crystal & system & theory & shortest bond from adsorbate Rh to surface Rh [Å] & shortest bond from adsorbate C to surface Rh [Å] & longest Rh-C bond length within the adsorbate [Å] & longest C-C bond length within the adsorbate [Å] \\
\hline
Rh(C2H4)2Cp adsorbed on Rh(211) precovered with 15.7 H per nm² & in-plane cell area 1.78 nm² & rev-vdW-DF2 & 3.13 & 2.39 & 2.38 & 1.45 \\